bare monoclinic HfO2(-111), surface Hf atom (bonded to 6 O, and to C of the adsorbate; 1.1 Å below the adsorbate-free surface's top heavy atom) beside intact adsorbed CO, coverage 0.76 per nm² by HSE06 ΔSCF on r²SCAN+rVV10 geometries (remark: its lab check passed, but had no case like this; its calibration, in a metal, may not carry over; less sure for a transition metal in a compound) => Hf 4f7/2 binding energy (referenced to the vacuum level of the adsorbate-free surface, calibrated to one measured line) 21.82 eV